Calculated properties

r²SCAN gives an interstitial lithium atom in monoclinic BiSrO3 (remark: may include the filling of a band) a binding energy of an extra lithium atom to the host lattice of 1.06 eV and an intercalation voltage for one added Li atom of 1.06 V.